{"formula": "bare Ru(0001)", "case": "surface Ru atom (bonded to H and 9 Ru, and to B of the adsorbate; 0.1 Å above the adsorbate-free surface's top heavy atom; one of 3 alike) beside reacted B2H6 (split into B2H5 (on Ru) and H (on Ru)), coverage 0.99 per nm²", "xc": "r2SCAN on r2SCAN+rVV10 geometries", "remark": "other products may be lower", "Bader charge of Ru (ground state) [e]": 0.04, "Bader charge of Ru (with the core hole, counting its charge) [e]": -0.25}
{"formula": "an extra Ru atom in amorphous Al3O3N", "case": "charge -1, mean over cells' lowest sites", "xc": "DFT-r2SCAN", "remark": "a learned potential made the glass", "Bader charge of Ru [e]": -0.83, "net spin moment [μB]": 1}
{"formula": "one Ru atom on free-standing monolayer h-BN with a four-atom hole (one B and its three neighbours)", "case": "where it lands", "xc": "r2SCAN+rVV10", "Bader charge of Ru [e]": 0.06, "Hirshfeld moment of Ru [μB]": 1.70, "net spin moment [μB]": 2, "shortest Ru-B distance [Å]": 2.07}
{"formula": "clean RuAl(110)", "case": "surface Ru atom (bonded to 6 Al and 4 Ru, and to Cl of the adsorbate; level with the adsorbate-free surface's top heavy atom; one of 2 alike) beside reacted SiMe2Cl2 (split into C2H6Si (on Ru) and 2 × Cl (on Al and Ru)), at a coverage of 1.00/nm²", "xc": "r2SCAN on r2SCAN+rVV10 geometries", "remark": "other products may be lower", "Bader charge of Ru (ground state) [e]": -1.61, "Bader charge of Ru (with the core hole, counting its charge) [e]": -1.48}
{"formula": "hexagonal TaSi2 (tantalum disilicide)", "sg": "P6222", "case": "Ru_i center", "xc": "DFT-r2SCAN", "Bader charge of Ru [e]": -2.52, "magnetic moment of Ru [μB]": 0.0, "relaxation volume [Å³]": 21.6, "shortest Ru-Si distance [Å]": 2.19, "shortest Ru-Ta distance [Å]": 2.73}
{"formula": "trigonal V2N (divanadium nitride)", "sg": "P-31m", "case": "Ru_i center", "xc": "DFT-r2SCAN", "Bader charge of Ru [e]": -1.47, "magnetic moment of Ru [μB]": 0.0, "relaxation volume [Å³]": 18.4, "shortest Ru-V distance [Å]": 2.13}
{"formula": "Ru atom inserted into amorphous Ta39Al14N47", "case": "starting positions at the largest voids, after relaxation, mean over sites", "xc": "DFT-r2SCAN", "remark": "a learned potential made the glass", "Bader charge of Ru (at rest) [e]": -0.49, "Bader volume of Ru (at rest) [Å³]": 18.1, "magnetic moment of Ru (at rest) [μB]": 0.0, "distance from Ru to its nearest atom (at rest) [Å]": 2.07}
{"formula": "trigonal Ta2C (tantalum hemicarbide)", "sg": "P-3m1", "case": "diffusion of interstitial ruthenium", "xc": "DFT-r2SCAN", "Bader charge of Ru (in the lowest state) [e]": -1.82, "magnetic moment of Ru (in the lowest state) [μB]": 0.0, "relaxation volume (in the lowest state) [Å³]": 21.2, "shortest Ru-Ta distance (in the lowest state) [Å]": 2.40, "shortest Ru-C distance (in the lowest state) [Å]": 2.50}
{"formula": "cubic Rh (rhodium)", "sg": "Fm-3m", "case": "Ru_Rh center", "xc": "DFT-r2SCAN", "Bader charge of Ru [e]": 0.25, "magnetic moment of Ru [μB]": 0.0, "relaxation volume [Å³]": -0.2, "shortest Ru-Rh distance [Å]": 2.67}
{"formula": "interstitial Ru atom in hydrogenated amorphous carbon (a-C:H) containing 36 at.% H", "case": "charge q = 0, average of all cells", "xc": "DFT-r2SCAN", "remark": "the glass is a bond-switching model; a saddle is unconfirmed", "Bader charge of Ru (at the transition state of migration) [e]": 0.67, "net spin moment (at the transition state of migration) [μB]": 0, "distance from Ru to its nearest atom (at the transition state of migration) [Å]": 1.60, "strain energy of the glass (at the transition state of migration) [eV]": 6.62}